Simulation summary

compound	symmetry	method	remark	formation energy [eV/atom]
WRb3O3F3	R3	r²SCAN+D3(BJ)	doubtful: it includes the strain energy of another functional's geometry	-2.77
ordered Mg0.25Zn0.75S0.5Se0.5	Fmm2	r2SCAN	-	-1.06
CuCdBa2	R3m	MACE-MPA-0 (machine-learned potential)	-	-0.13
SnSi6C	P-42m	r2SCAN	-	0.31
Ti3Co2Ga	P4/mmm	HSE06	-	-0.23
HgNaCsSe2	I-4m2	HSE06	-	-0.93
Al2CuIrRu2	F222	LDA	doubtful: it includes the strain energy of another functional's geometry	-0.08
PtNi5Cr2	I4/mmm	r2SCAN	-	-0.05
Y4C2SSe	P-6m2	PBEsol	-	-1.28
Ni9Pt2Mn	P-3m1	PBEsol	-	-0.06
CuPdHf	I4mm	RPA@r²SCAN	-	-0.55
BiLaO2Se	P21/m	r²SCAN+D4	-	-2.23
InCuCa2	P4/mmm	LAK	doubtful: it includes the strain energy of another functional's geometry	-0.25
ZrTiSnS6	P3m1	PET-OMAD-S+D3(BJ) (machine-learned potential)	-	-1.23
In5CoLu	P4/mmm	MACE-MPA-0 (machine-learned potential)	-	-0.21
AlB5P5As	Pm	rMS-RPBEl	-	-0.24